First-principles data

Formula  Symmetry  Theory  Remark  Mixing energy relative to Li<sub>2</sub>GeO<sub>3</sub> and Li<sub>2</sub>GeS<sub>3</sub> in the Imm2 structure [meV per atom]
monoclinic Li<sub>2</sub>GeSO<sub>2</sub>  No. 9  SG4  doubtful: it includes the strain energy of another functional's geometry  96.38